Q: What does r²SCAN+rVV10 give for Br-covered Pd(111) at a coverage of 7.6 Br atoms/nm², starting from the clean surface (0.79 nm² cell) (remark: a rebuilt layer, which a real surface needn't reach; from a provisional projection; its electronic state is in doubt; r2SCAN+rVV10's magnetism here may be an artefact)?
A: The mean Br-Pd ICOHP (added Br bonded to 3 Pd) is -1.43 eV and the mean Br-Pd bond order ICOBI (added Br bonded to 3 Pd) is 0.24.